| crystal | space group | system | functional | remark | result |
|---|---|---|---|---|---|
| NbW3CN3 | Cm | +1.5% biaxial strain in the (001) plane | DFT-PBE | - | cell length a 5.811 Å; lattice parameter b 5.910 Å; unit cell dimension c 5.784 Å; crystal density 13.50 g/cm³; mean distance to the closest neighbouring atom 2.208 Å; shortest Nb nearest-neighbour distance 2.223 Å |
| Li2LaBiS4 | C2/m | - | DFT-PBEsol | - | calculated direct gap E$_{g}$,dir 2.219 eV |
| Cs$_{2}$LaTa$_{2}$O$_{8}$ | P4/mmm | - | DFT-r2SCAN | doubtful: it includes the strain energy of another functional's geometry | formation energy -2.80 eV per atom |
| CaFeV$_{3}$O$_{8}$ | Cmc2$_{1}$ | - | DFT-r2SCAN | - | total magnetic moment per atom 0.24 μB/atom |